{"compound": "mixed H/Br-terminated Si(100)-(2×1), made from the one-H-per-dimer-atom surface by replacing 5.1 H per nm² with Br", "system": "removal of one surface atom as SiBr(g), 1.18 nm² slab cell", "method": "RPBE//r²SCAN+rVV10", "remark": "not checked against measurements; an upper bound", "removal energy (at the easiest site found, with any ligands taken from the surface) [eV]": 5.03}